Calculated properties

TaWMo₂Ge₄Si₄ (Imm2, orthorhombic) by PW91 (remark: doubtful: it includes the strain energy of another functional's geometry) => energy of mixing ΔE_mix (reference states: WMoGe₂Si₂ and TaMoGe₂Si₂, both in space group Amm2) 4.415 meV/atom